MoO3-II (P21/m), sheet, 2 layers by vdW-DF2 => theoretical bandgap energy 1.65 eV [measured: bulk MoO3 (α): band gap = 3.0 eV (approximate, reported values vary from 2.7 to 3.2 eV)]
Bi2Sb2SeTe5 (Pm), sheet, 1 layer by DFT (LDA) => E_vac − E_CBM 4.64 eV
Ga4Se3S, sheet by DFT-PBEsol (remark: doubtful) => E_vac − E_CBM 3.90 eV
Bi₃Se₄ (R3̄m, rhombohedral), 2D slab, N = 2 layers by PBE+D3 => WF 4.84 eV